Computed values

Within HSE06, the vacancy-O pair (V_Si–O_i) in c-Si (charge -1, spin 1/2, about C2v symmetry, nucleus: Si with 4 Si at 2.36 to 2.37 Å, 6.08 Å from the atom with the most spin, mean of 2 alike) is found to have a net spin on the atom (in its Voronoi cell) of 0.013 electrons, a net s spin on the atom (in its PAW sphere) of 0.001 electrons and a net p spin on the atom (in its PAW sphere) of 0.005 electrons.